compound & system & method & remark & result \\
\hline
initially clean TiN(100) surface with Cl added to a coverage of 1.4 × 10¹⁴ cm⁻² & recoil ejection of Cl from the surface, primary knock-on atom Cl in the topmost position, 1 Cl–Ti bond to the slab, directed along the normal toward vacuum, 0.71 nm² cell, 0 K & PBEsol on r²SCAN geometries & not checked against measurements & frozen-geometry removal energy E$_{rem}$ of neutral Cl 4.52 eV \\
a-InGaZnO$_4$ model prepared by cooling at 270 K/ps & O atom (bonded to 3 In and 1 Zn at 1.98 to 2.35 Å), no defects, quench #2 & HSE06 on r²SCAN geometries & such values missed their lab check; a learned potential made the glass & ¹⁷O quadrupole coupling constant (C_Q) 2.93 MHz \\
the aqueous cleavage of the Si-C bond of Si(OH)3-CH2SiH3 (a cluster model of SiC or SiCO) by water (helped by NH3) & 3 further explicit waters, etchant at 1 mol/L, associative path & ωB97M-V/SMD//B3LYP-D4 & this method missed its lab check & ΔG(separated reactants → reactant complex) at 25 °C 19.6 kJ/mol; G(TS1) − G(separated reactants) for Si–O bond formation with H transfer at 25 °C 67.0 kJ/mol; Gibbs energy of the addition intermediate at 25 °C measured from the isolated reactants 61.6 kJ/mol; ΔG(isolated reactants → transition state 2) for Si–C cleavage accompanied by H transfer at 25 °C 134.7 kJ/mol; Gibbs free energy of the product complex relative to the separated reactants at 25 °C -67.7 kJ/mol \\
HI* → H* + I* on Ru(0001) & - & rev-vdW-DF2 & not checked against measurements & reaction energy relative to isolated adsorbed species, without coadsorbate interactions -2.42 eV \\